| Formula | Symmetry | System | Theory | Remark | Result |
|---|---|---|---|---|---|
| ZnInGaO4 | R3m | Ge_In center, ordered cell, q = +1, no phonon-electron scattering, n_def = 1e20 cm⁻³, isotropic average | PBEsol (partly with r2SCAN force constants) + T-matrix and Boltzmann transport | the same calculation in r2SCAN missed its lab check on dopants that give free carriers; the defect's scattering is probably a little low; the real, disordered material conducts heat much less well | lattice thermal conductivity at 300 K with defect scattering from force-constant changes only 22.0 W/m-K |
| corundum-type Ga2O3 | - | Sb_Ga center, defect charge q = 0, n_def = 1 × 10^20 cm^-3, orientation-averaged | HSE06 (partly with r2SCAN force constants) + T-matrix and Boltzmann transport | the same calculation in r2SCAN missed its lab check | k_L (T = 300 K, boundary scattering length 20 nm) 5.13 W/m-K; k_L (T = 300 K, boundary scattering length 100 nm) 7.46 W/m-K; k_L (T = 300 K, boundary scattering length 1000 nm) 10.6 W/m-K |
| wurtzite AlN | P63mc | interstitial B, charge +3, no free-carrier scattering, 1e20 defects/cm³, averaged over directions | r2SCAN + T-matrix and Boltzmann transport | this method missed its lab check on dopants that give free carriers; the defect's scattering is probably a little low | k_L (T = 300 K, boundary scattering length 20 nm) 23.8 W/m-K; k_L (T = 300 K, boundary scattering length 100 nm) 43.9 W/m-K; k_L (T = 300 K, boundary scattering length 1000 nm) 75.5 W/m-K |
| B3 AlP | - | Sn_P center, -1 charge state, 1 × 10²⁰ defects per cm³, excluding phonon scattering by free carriers | HSE06 (partly with r2SCAN force constants) + T-matrix and Boltzmann transport | the same calculation in r2SCAN missed its lab check on dopants that give free carriers; the defect's scattering is probably a little low | k_L (T = 300 K, boundary scattering length 20 nm) 10.4 W/m-K; k_L (T = 300 K, boundary scattering length 100 nm) 19.6 W/m-K; k_L (T = 300 K, boundary scattering length 1000 nm) 29.9 W/m-K |
| 3C-SiC | F-43m | Bi_C center, +1 charge state, 1 × 10²⁰ defects per cm³, excluding phonon scattering by free carriers | PBEsol (partly with r2SCAN force constants) + T-matrix and Boltzmann transport | the same calculation in r2SCAN missed its lab check on dopants that give free carriers; the defect's scattering is probably a little low | k_L (T = 300 K, boundary scattering length 20 nm) 27.9 W/m-K; k_L (T = 300 K, boundary scattering length 100 nm) 59.1 W/m-K; k_L (T = 300 K, boundary scattering length 1000 nm) 90.3 W/m-K |
| MgO | Fm-3m | C_O center, -2 charge state, 1 × 10²⁰ defects per cm³, excluding phonon scattering by free carriers | HSE06 (partly with r2SCAN force constants) + T-matrix and Boltzmann transport | the same calculation in r2SCAN missed its lab check on dopants that give free carriers | LTC at 300 K with the defect modelled solely by its mass difference ΔM 54.6 W/m-K |
| diamond cubic Si | Fd-3m | Cu_i center, +1 charge state, 1 × 10²⁰ defects per cm³, excluding phonon scattering by free carriers | HSE06 (partly with r2SCAN force constants) + T-matrix and Boltzmann transport | the same calculation in r2SCAN missed its lab check on dopants that give free carriers | k_L (T = 300 K, boundary scattering length 20 nm) 14.6 W/m-K; k_L (T = 300 K, boundary scattering length 100 nm) 29.8 W/m-K; k_L (T = 300 K, boundary scattering length 1000 nm) 47.2 W/m-K |
| alpha-Al2O3 | R-3c | S on O's site, neutral, 1e20 defects/cm³, averaged over directions | r2SCAN + T-matrix and Boltzmann transport | this method missed its lab check | LTC at 300 K with the defect modelled solely by its mass difference ΔM 38.3 W/m-K; lattice thermal conductivity at 300 K with defect scattering from force-constant changes only 34.2 W/m-K |
| bromellite (BeO) | - | As_O center, direction-averaged, q = -1, n_def = 1e20 cm⁻³, carrier-phonon scattering not included | HSE06 (partly with r2SCAN force constants) + T-matrix and Boltzmann transport | the same calculation in r2SCAN missed its lab check on dopants that give free carriers; the defect's scattering is probably a little low; the change in the bonds probably reaches beyond the atoms calculated | k_L (T = 300 K, boundary scattering length 20 nm) 40.2 W/m-K; k_L (T = 300 K, boundary scattering length 100 nm) 77.0 W/m-K; k_L (T = 300 K, boundary scattering length 1000 nm) 111 W/m-K |
| zincite (ZnO) | - | Zr_Zn center, direction-averaged, q = +2, n_def = 1e20 cm⁻³, carrier-phonon scattering not included | HSE06 (partly with r2SCAN force constants) + T-matrix and Boltzmann transport | the same calculation in r2SCAN missed its lab check on dopants that give free carriers; the defect's scattering is probably a little low; the change in the bonds probably reaches beyond the atoms calculated | lattice thermal conductivity at 300 K with defect scattering from force-constant changes only 34.9 W/m-K |
| cubic BAs | - | Fe_B center, uncharged, spin magnetic moment 1 μ_B | HSE06 (partly with r2SCAN force constants) + T-matrix and Boltzmann transport | the same calculation in r2SCAN missed its lab check; leaves out scattering by the defect's spin or reorientation; rough, as it's largely extrapolated to long waves; rough, as its spin state depends on the k-points | 300 K lattice thermal conductivity at a defect density of 1E21 cm-3 11.9 W/m-K |
| rutile SnO2 | - | C_Sn center, charge state 0, off-center C resembling a vacancy-interstitial pair, defect density 1e20 cm⁻³, directional average | HSE06 (partly with r2SCAN force constants) + T-matrix and Boltzmann transport | the same calculation in r2SCAN missed its lab check | k_L (T = 300 K, boundary scattering length 20 nm) 8.38 W/m-K; k_L (T = 300 K, boundary scattering length 100 nm) 12.6 W/m-K; k_L (T = 300 K, boundary scattering length 1000 nm) 17.8 W/m-K |